First-principles data

At the r²SCAN+U level, fluor-buergerite (NaFe3Al6Si6O21(BO3)3F) shows a gap slope with pressure of 9.1 meV/GPa, a calculated gap slope with log volume of -1.10 eV, a calculated least direct gap slope with log volume of -1.27 eV, a log moment slope with log volume of 0.03 and a hydrostatic bulk modulus of 122 GPa.
At the r²SCAN+rVV10 level, C10H18N8S2 (C2/c) shows an electrons per atom (filled shells, C 2p) of 2.9, a band centre from the valence band top (filled shells, C 2p) of -4.78 eV, an electrons per atom (filled shells, H 1s) of 0.7, a band centre from the valence band top (filled shells, H 1s) of -4.91 eV, an electrons per atom (filled shells, N 2p) of 3.1 and a band centre from the valence band top (filled shells, N 2p) of -4.34 eV.
At the r²SCAN+U level, triclinic TiSn2V3(PO4)6 (P1) shows a volume of 13.1 Å³ per atom.
At the r2SCAN meta-GGA level, monoclinic AgAuS3 (P2_1/c) shows a mean electron mass of 0.62 electron masses.
At the r²SCAN+rVV10 level, monoclinic Ba2NiP2 (C2/m) shows a states at the Fermi level of 0.58 per eV per atom.
According to r²SCAN+rVV10, ZrSiTe (P4/nmm) has an electrons per atom (filled shells, Zr 4d) of 3.1, a band centre from the Fermi level (filled shells, Zr 4d) of -2.65 eV, an electrons per atom (filled shells, Si 3p) of 2.8, an electrons per atom (filled shells, Te 5s) of 1.7, a band centre from the Fermi level (filled shells, Te 5s) of -11.49 eV and an electrons per atom (filled shells, Te 5p) of 4.3.
According to r2SCAN meta-GGA, tetragonal Zr4GaP (P4/mcc) has a mean Bader basin volume (Zr) of 18.5 Å³, a mean Bader basin volume (Ga) of 21.6 Å³ and a mean Bader basin volume (P) of 20.4 Å³.
At the HSE06 hybrid DFT level, monoclinic LaNiN3 (C2/m) shows a calculated band gap of 1.10 eV.
At the r2SCAN meta-GGA level, Y6AgIn3 (P21/m) shows a states at the Fermi level of 0.71 per eV per atom.
According to r2SCAN meta-GGA, rhombohedral Pd4Al3Ge (R3) has a colour CIELAB (L*) of 80, a colour CIELAB (a*) of 0.00, a colour CIELAB (b*) of 9 and a colour CIELAB (C*) of 9.
According to r2SCAN meta-GGA, tetragonal Sc2ZrGa2 (P4/mbm) has an electrons per atom (filled shells, Sc 3d) of 1.8, a band centre from the Fermi level (filled shells, Sc 3d) of -1.43 eV, an electrons per atom (filled shells, Zr 4d) of 3.0, a band centre from the Fermi level (filled shells, Zr 4d) of -1.23 eV, an electrons per atom (filled shells, Ga 4s) of 1.2 and a band centre from the Fermi level (filled shells, Ga 4s) of -6.47 eV.
At the r2SCAN meta-GGA level, rhombohedral Sc4Ir3Pt (R-3m) shows a states at Fermi level with spin-orbit coupling of 0.57 per eV per atom and a cohesive energy with spin-orbit coupling of 6.16 eV/atom.